[r²SCAN] CdZn2SeTe2 in I-4m2, (100) surface, 8.6 Å film: electron affinity = 3.69 eV
[N12] Sr2ZnPBi in P21/m, (010) facet, t_film = 8.9 Å: electron affinity = 2.92 eV
[GGA-PBEsol] InCuSrSe3 in P21/m, (001) facet, t_film = 17.0 Å: electron affinity = 4.72 eV
[GGA-PBEsol] potassium hexafluoronickelate (K2NiF6) in Fm-3m, (110) facet, t_film = 11.4 Å: electron affinity = 6.43 eV
[GGA-PBEsol] ordered Cd0.75Zn0.25S0.25Te0.75 in R3m, (11-20) facet, t_film = 11.0 Å: electron affinity = 4.05 eV
[rev-vdW-DF2] Pt3SeS5, Sb-on-Pt substitution (next to 6 S) in a sheet, 1-in-9 replacement (remark: doubtful): electron affinity = 4.71 eV
[DFT-LDA] 4H-silver(I) iodide in P63mc, sheet, thickness of 2 layers: electron affinity = 4.23 eV
[HSE] tungsten telluride (WTe2) in P-6m2, sheet, thickness of 2 layers: electron affinity = 3.52 eV